First-principles data

## Pb2S3Se5Sn6 [Cm]
DFT-LDA results
remark: doubtful: it includes the strain energy of another functional's geometry
mixing energy relative to PbSn3S4 and PbSn3Se4 in the Pm structure: 9.676 meV atom⁻¹